Calculated properties

Sc2FeAl4Si2 in I4/mmm, #139 by SevenNet-l3i5 (machine-learned potential) (remark: without LO-TO splitting) → highest optical phonon frequency at Γ 394 cm^-1
Ti3Nb2Mo2 in C2/m by PBEsol (remark: without LO-TO splitting) → highest optical phonon frequency at Γ 257 cm^-1
FeCu in P4/mmm, #123 by EAM (force field) (remark: without LO-TO splitting) → highest optical phonon frequency at Γ 267 cm^-1
RuRh3Al4 in P4/mmm, #123 by MACE-MPA-0 (machine-learned potential) (remark: without LO-TO splitting) → highest optical phonon frequency at Γ 366 cm^-1
CSe2 (carbon diselenide) in P4_2/mnm, #136 by HSE06+D3 (remark: without LO-TO splitting) → highest optical phonon frequency at Γ 1315 cm^-1
FePd5 in P4/mmm, #123 by PBEsol (remark: without LO-TO splitting) → highest optical phonon frequency at Γ 264 cm^-1
TbPt4Au in F-43m by PET-OMat-S (machine-learned potential) (remark: without LO-TO splitting) → highest optical phonon frequency at Γ 241 cm^-1
HfTiVN4 in Cmc2_1, #36 by GFN1-xTB (tight binding) (remark: doubtful: it relaxed to a cell whose proportions differ from the given one's by over 8%; without LO-TO splitting) → highest optical phonon frequency at Γ 672 cm^-1
ordered KCuS0.5Te0.5 in Amm2, #38 by PET-OMAD-S (machine-learned potential) (remark: without LO-TO splitting) → highest optical phonon frequency at Γ 407 cm^-1
La12Zn3Al in P4/mmm by PBEsol (remark: without LO-TO splitting) → highest optical phonon frequency at Γ 177 cm^-1
CaSnSb2 in I-42d, #122 by PBEsol (remark: without LO-TO splitting) → highest optical phonon frequency at Γ 196 cm^-1
BiPb2NbO6 in Amm2, #38 by PBEsol (remark: without LO-TO splitting) → highest optical phonon frequency at Γ 779 cm^-1
TiCo2Sn in P4/mmm, #123, -0.5% biaxial strain in the (001) plane by PBEsol (remark: without LO-TO splitting) → highest optical phonon frequency at Γ 271 cm^-1
CuSi2 in Fm-3m, #225 by LDA (remark: without LO-TO splitting) → highest optical phonon frequency at Γ 240 cm^-1
Hf4AuZnC2 in P-6m2, #187 by MACE-MPA-0 (machine-learned potential) (remark: without LO-TO splitting) → highest optical phonon frequency at Γ 413 cm^-1
SrB6 (strontium boride) in Pm-3m, #221, -0.75% uniaxial strain along [110] by PET-OMat-S (machine-learned potential) (remark: without LO-TO splitting) → highest optical phonon frequency at Γ 1194 cm^-1